## Ru3VY2 [P63/mmc]
r2SCAN results
field gradient Vzz (Ru): 13.1 ×10²¹ V/m²
field gradient's asymmetry (Ru): 0.06
quadrupole coupling size (Ru): 146 MHz
highest NQR line (Ru): 43.7 MHz

## ordered In0.25Ga0.75 [P63/mmc]
r2SCAN results
field gradient Vzz (In): -1.13 ×10²¹ V/m²
field gradient's asymmetry (In): 0.00
quadrupole coupling size (In): 21.2 MHz
highest NQR line (In): 3.53 MHz
field gradient Vzz (Ga): -1.02 ×10²¹ V/m²
field gradient's asymmetry (Ga): 0.45

## C24H22Cl2N4O6 [P-1]
r2SCAN+rVV10 results
field gradient Vzz (Cl): 34.9 ×10²¹ V/m²
field gradient's asymmetry (Cl): 0.12
quadrupole coupling size (Cl): 68.9 MHz
highest NQR line (Cl): 34.6 MHz

## Cu3La4O4S4 [I-42m]
r2SCAN results
field gradient Vzz (La): 7.12 ×10²¹ V/m²
field gradient's asymmetry (La): 0.20
quadrupole coupling size (La): 35.5 MHz
highest NQR line (La): 7.57 MHz
field gradient Vzz (S): -5.08 ×10²¹ V/m²
field gradient's asymmetry (S): 0.58

## WFeZn2O6 [P1]
r2SCAN+U results
field gradient Vzz (Fe): 17.0 ×10²¹ V/m²
field gradient's asymmetry (Fe): 0.07
field gradient Vzz (W): 8.16 ×10²¹ V/m²
field gradient's asymmetry (W): 0.47

## AgRu4Hf5 [P4/mmm]
r2SCAN results
field gradient Vzz (Ag): 4.11 ×10²¹ V/m²
field gradient's asymmetry (Ag): 0.00

## ScSrKSi2O7 [P21/c]
r2SCAN results
field gradient Vzz (K): -2.58 ×10²¹ V/m²
field gradient's asymmetry (K): 0.65
quadrupole coupling size (K): 3.76 MHz
highest NQR line (K): 2.00 MHz
field gradient Vzz (Sr): -4.27 ×10²¹ V/m²
field gradient's asymmetry (Sr): 0.82

## FeHfAs [Pnma]
r2SCAN results
field gradient Vzz (As): 5.75 ×10²¹ V/m²
field gradient's asymmetry (As): 0.13
quadrupole coupling size (As): 43.2 MHz
highest NQR line (As): 21.7 MHz

## CsMnHP3O10 [C2]
r2SCAN+U results
field gradient Vzz (Cs): 7.09 ×10²¹ V/m²
field gradient's asymmetry (Cs): 0.32
quadrupole coupling size (Cs): 0.588 MHz
highest NQR line (Cs): 0.125 MHz
field gradient Vzz (Mn): -5.56 ×10²¹ V/m²
field gradient's asymmetry (Mn): 0.10

## AgPdMgSr [R3m]
r2SCAN results
field gradient Vzz (Sr): -5.16 ×10²¹ V/m²
field gradient's asymmetry (Sr): 0.00
quadrupole coupling size (Sr): 38.0 MHz
highest NQR line (Sr): 6.34 MHz
field gradient Vzz (Mg): 2.38 ×10²¹ V/m²
field gradient's asymmetry (Mg): 0.00

## Ti3MnS6 [P-31c]
r2SCAN results
field gradient Vzz (Mn): -2.30 ×10²¹ V/m²
field gradient's asymmetry (Mn): 0.00
quadrupole coupling size (Mn): 18.4 MHz
highest NQR line (Mn): 5.51 MHz
field gradient Vzz (S): 2.35 ×10²¹ V/m²
field gradient's asymmetry (S): 0.31

## Zn10ScCa [Pmmm]
r2SCAN results
field gradient Vzz (Ca): 1.01 ×10²¹ V/m²
field gradient's asymmetry (Ca): 0.44
quadrupole coupling size (Ca): 1.00 MHz
highest NQR line (Ca): 0.210 MHz
field gradient Vzz (Sc): 1.51 ×10²¹ V/m²
field gradient's asymmetry (Sc): 0.45

## ordered Zr0.5Ti0.5Mo7 [Cmmm]
r2SCAN results
field gradient Vzz (Ti): -0.36 ×10²¹ V/m²
field gradient's asymmetry (Ti): 0.77
quadrupole coupling size (Ti): 2.15 MHz
highest NQR line (Ti): 0.431 MHz

## Ti2Se3 [R-3]
r2SCAN results
field gradient Vzz (Se): 3.00 ×10²¹ V/m²
field gradient's asymmetry (Se): 0.40

## WCo3 [I4/mmm]
r2SCAN results
field gradient Vzz (W): -0.64 ×10²¹ V/m²
field gradient's asymmetry (W): 0.00

## K2NaInP2 [Ibam]
r2SCAN+rVV10 results
field gradient Vzz (P): -5.99 ×10²¹ V/m²
field gradient's asymmetry (P): 0.04